* Rb2LiSb (P6_3/mmc, no. 194): HSE06+D3 calculated direct band gap 1.26 eV, density 3.61 g/cm³, decomposition energy ΔEd (compound minus competing phases) 76 meV per atom
* Ag2Mg5Cd3I18 (P1, no. 1): HSE06 hybrid DFT calculated direct band gap 3.23 eV
* LaYSbTe (R3m, no. 160), spin-orbit: if heavy: the Boltzmann equation for a metal (on r2SCAN's electron-phonon coupling, with PBEsol's spin-orbit correction) ρph(300 K) 22.49 μΩ·cm, phonon-limited resistivity at 300 K along the most conductive direction (r2SCAN, with any spin-orbit correction) 21.95 μΩ·cm, resistivity anisotropy ρ_max/ρ_min (r2SCAN, with any spin-orbit correction) 1.04, r2SCAN electron mean free path at 300 K, including any spin-orbit correction 9.4 nm, Drude momentum relaxation time of electrons at 300 K in r2SCAN, with any spin-orbit coupling correction included 13.3 fs, r2SCAN resistivity of a square wire of width 8 nm at 300 K, including any spin-orbit correction 51.2 μΩ·cm
* CuAsTe (110) surface (C2/c, no. 15): r2SCAN+rVV10 γ_surf 0.41 J/m2
* CsAcS2 (0001) surface (R-3m, no. 166): r2SCAN+rVV10 (remark: may be polar) γ_surf 1.13 J/m2
* TiAlB4 (P6/mmm, no. 191), spin-orbit: if heavy: phonons alone in r2SCAN, at 300 K ρph(300 K) 11.38 μΩ·cm, r2SCAN electron mean free path at 300 K, including any spin-orbit correction 11.0 nm
* Co3RuBe16Al3Si (R3m, no. 160): r2SCAN meta-GGA V/N 8.8 Å³/atom
* Pt2ZnGa2 (P-3m1, no. 164): r2SCAN meta-GGA E_form -0.63 eV per atom
* Cu2Ta4O11 (P21/c): r2SCAN+U density 8.16 g/cm³, decomposition energy ΔEd (compound minus competing phases) 21 meV per atom
* MgZnBr4 (Cmcm, no. 63): r2SCAN meta-GGA V/N 27.4 Å³/atom
* Ca2Sc2Hf5Ni6Sn5Bi2Te2 (I-4m2, no. 119): r2SCAN meta-GGA E_form -0.88 eV per atom
* HfZrGa6 (001) surface (I4mm, no. 107): DFT (PBEsol) γ_surf 1.41 J/m2
* GeSiAs2 (Cm, no. 8), carriers: holes: HSE06 with spin-orbit coupling where it matters, at 300 K hole density-of-states effective mass (HSE06) 1.66 m₀
* CoNi4Si10 (I4/m, no. 87): r2SCAN meta-GGA E_form -0.39 eV per atom
* La3Bi2Te3 (P4/nmm, no. 129): DFT (PBEsol) compression modulus 54 GPa
* V4NiB4 (C2/m, no. 12), spin-orbit: if heavy: r2SCAN meta-GGA phonon-limited resistivity at 300 K along the most conductive direction (r2SCAN, with any spin-orbit correction) 21.35 μΩ·cm, resistivity anisotropy ρ_max/ρ_min (r2SCAN, with any spin-orbit correction) 1.75, Ziman resistivity ρe-ph at T = 77 K (r²SCAN plus SOC correction, if any) 1.24 μΩ·cm, temperature coefficient of resistivity (TCR) due to electron-phonon scattering at 300 K 0.471 % per K, Drude momentum relaxation time of electrons at 300 K in r2SCAN, with any spin-orbit coupling correction included 17.8 fs, plasma frequency ωp (r²SCAN, with any spin-orbit correction) 3.27 eV